## rutile titania, Ti-site Pd, charge +1, spin 1/2, about C1 symmetry, nucleus: Ti with 6 O at 1.80 to 2.16 Å, 2.16 Å from the atom with the most spin
HSE06 results
remark: hardly checked against measurements for such a metal; a lower, rearranged state exists
⁴⁷Ti isotropic hyperfine coupling constant: 2.67 MHz
⁴⁷Ti anisotropic hyperfine coupling b (A∥ = a + 2b): -0.17 MHz

## tetragonal strontium titanium oxide [I4/mcm, tetragonal], Ti-site Cr, charge -1, spin 3/2, about C1 symmetry, nucleus: Ti with 6 O at 1.86 to 2.05 Å, 3.84 Å from the atom with the most spin, mean of 3 alike
PBEsol on HSE06 geometries results
remark: hardly checked against measurements for such a metal; some of the distortion may be the host's own; its structure isn't quite that of the measured centre
⁴⁷Ti isotropic hyperfine coupling constant: 1.27 MHz
⁴⁷Ti anisotropic hyperfine coupling b (A∥ = a + 2b): -0.07 MHz

## aluminum nitride, Al-site Hf next to Al-site Ti, charge 0, spin 1, about C1 symmetry, nucleus: Ti with 4 N at 1.99 to 2.11 Å, part of the defect and with the most spin
r2SCAN on HSE06 geometries results
remark: transition-metal guests' couplings missed their lab check; much of the isotropic part may be the PAW potential's error; the orbital term is left out, and may be large; in a test radical the isotropic part was over 25% off the all-electron value
⁴⁷Ti isotropic hyperfine coupling constant: -0.56 MHz